rev-vdW-DF2//r²SCAN+rVV10 gives SiCl₄ on bare beta-Ga₂O₃(010) (coverage 0.73 per nm², intact) (remark: not checked against measurements; the surface is metastable, as it has a lower form; at best metastable, as a reacted form is lower in r2SCAN+rVV10) an adsorbate binding energy E_b (more negative = stronger binding) of -1.81 eV.
optB88-vdW on rev-vdW-DF2 geometries predicts that an ordered monolayer of the carboxylic acid C13H23F3O2 (R-COOH → RCOO* + ½ H2, R = 12,12,12-trifluorododecyl) on bare Mo(110) (4.77 molecules per nm², 1 per cell) (remark: not checked against measurements; a carboxylate has bent over, and binds through its carbon too) has an average reaction energy per adsorbate (uncoated surface and gas as reference, negative = favourable) of -3.74 eV.
rev-vdW-DF2 predicts that the reaction RuF* → Ru* + F* on Ru(0001) precovered with 7.9 SiF per nm² (1.02 nm² cell) (remark: this method puts whole depositions too far uphill; the layer rearranges into a lower form than its reference; the layer has a lower arrangement that the search missed; the search may have missed a lower arrangement of the layer) has a reaction energy E_rxn, non-interacting separate adsorbates of -0.02 eV.
r²SCAN+rVV10 gives tetragonal ZrO₂ (P42/nmc) with cation sites 12.5% occupied by V and 3.12% vacant as charge compensation (stress-free, one quasi-random Zr27V4O64 cell) (remark: the tetragonal cell is distorted, and is tetragonal only on average) a density of 5.674 g cm⁻³ and an effective IR-active phonon frequency of 279 1/cm.
transition-state theory with Eckart tunneling on PBE0-D3(BJ)//ωB97X-D3(BJ) predicts that the gas-phase reaction SiCl3(CH2CH2CH3) + Si(NH2)(OSiH3)3 → Si(OSiH3)3(NHSiCl2(CH2CH2CH3)) + HCl (second reactant: a molecular model of an amino group on oxide; surface modeled: silicon oxynitride) (remark: not checked against measurements) has a log10(k_∞/cm³ molecule⁻¹ s⁻¹) at 100 °C of -25.0, a log10(k_∞/cm³ molecule⁻¹ s⁻¹) at 200 °C of -23.6, a log10(k_∞/cm³ molecule⁻¹ s⁻¹) at 300 °C of -22.7 and a log10(k_∞/cm³ molecule⁻¹ s⁻¹) at 400 °C of -22.0.
harmonic transition-state theory on optB88-vdW//rev-vdW-DF2 gives the reaction Ni(CO)4* → Ni(CO)3* + CO* on Ni/Si-terminated NiSi(111) precovered with 2.6 H per nm² (1.16 nm² cell) (remark: the same calculation in rev-vdW-DF2 missed its lab check on clean surfaces' barriers; only an estimate, as no saddle converged; may be too fast, as any rise to the separated fragments isn't counted) a base-10 logarithm of the reaction probability per incident gas molecule at 300 °C, if not blocked by the layer of 0.0.
harmonic transition-state theory on rev-vdW-DF2 predicts that the surface reaction AlBrCl₃* → AlCl₃* + Br* on the Al-terminated γ-TiAl(110) surface (remark: this method missed its lab check on barriers) has a log10 of the rate constant of the forward reaction in s⁻¹ at 200 °C of 3.5, a log10 of the rate constant of the forward reaction in s⁻¹ at 300 °C of 5.1, a log10 of the rate constant of the forward reaction in s⁻¹ at 400 °C of 6.2 and a log10 k_b (s⁻¹ per site, unit coverages) at 300 °C of 1.6.
scalar-relativistic r²SCAN predicts that a single gas-phase pair of neutral Sr and Pb atoms (lowest electronic state found) has a HOMO energy at 0.8 Å of -3.92 eV, a HOMO energy at 0.9 Å of -3.88 eV, a HOMO energy at 1 Å of -3.89 eV, a HOMO energy at 1.1 Å of -3.87 eV, a HOMO energy at 1.2 Å of -3.79 eV and a HOMO energy at 1.3 Å of -3.69 eV.
HSE06 (partly with r²SCAN force constants) + T-matrix and Boltzmann transport gives Ti_Si in diamond cubic Si (neutral) (remark: the same calculation in r2SCAN missed its lab check; from a small supercell, whose images affect the defect strongly) a number density of defects degrading the 300 K lattice thermal conductivity by 10% of 3.5e+18 cm^-3 and a number density of defects degrading the 300 K lattice thermal conductivity by 50% of 7.3e+19 cm^-3.
ωB97X-D3(BJ) predicts that gaseous SiH2(OEt)⁻ (singlet, anion of: ethoxodihydridosilicon) has a distance from central Si to ligand H of 1.558 Å, a d(Si–O) of 1.748 Å, an angle H-Si-H of 92 ° and a hydrogen–silicon–oxygen angle of 98 °.
PBE0-D3(BJ)//ωB97X-D3(BJ) predicts that the BI⁻ + H dissociation channel of electron attachment to an isolated BHI molecule (remark: not checked against measurements) has a 0 K thermochemical limit for the reaction of 2.33 eV.
DFT-r2SCAN gives an excess Ir atom in non-crystalline Ni₆₀Nb₄₀ (relaxed from the largest voids, mean over sites) (remark: a learned potential made the glass) a net atomic charge of Ir from Bader analysis, saddle point of the easiest hop of -1.20 e, a V_Bader(Ir) at the lowest-barrier saddle point of 19.6 Å³, an Ir magmom at the transition state of the easiest hop of 0.0 μ_B and a distance between Ir and the closest neighboring atom at the saddle point of the lowest-barrier jump of 2.42 Å.
DFT-HSE06 predicts that Ca and Si co-doped wurtzite Al₀.₆₇Sc₀.₃₃N (8.33% and 8.33% of cation sites, respectively) (stress-free, one quasi-random Al24Sc16Si4Ca4N48 cell, single domain) (remark: the same calculation in r2SCAN+rVV10 missed its lab check) has a piezoelectric strain coefficient d33 of 23.3 pm/V, a piezoelectric strain coefficient d31 of -8.5 pm/V, a piezoelectric strain coefficient d15 of -2.7 pm/V and a piezoelectric strain coefficient d33,f of a laterally clamped film, along c of 12.30 pm/V.
DFT-r2SCAN predicts that Hᵢ-Li_Ga in alpha-GaN (charge -1, C3v symmetry, local vibrational mode: the highest of 6, mainly a stretch of N-H) has a harmonic frequency shift on replacing the defect's hydrogen with deuterium of -967.1 1/cm, a harmonic H/D frequency ratio with the defect's H replaced by D of 1.373 and a ν_harm(¹⁵N) − ν_harm(¹⁴N) for substitution of one N at a distance of 1.01 Å from the defect H of -7.0 1/cm.
PBE0-D3(BJ)//ωB97X-D3(BJ) predicts that the gas-phase dissociation GeMeCl2 → GeMeCl + Cl (remark: not checked against measurements) has a D_0 of 2.72 eV.
B2GP-PLYP-D3(BJ)//ωB97X-D3(BJ) predicts that the gas-phase dissociative electron attachment e⁻ + BCl(OH)2 → BCl(OH)⁻ (as loosely held pieces) + OH (remark: not checked against measurements) has a 0 K thermochemical limit for the reaction of 4.32 eV.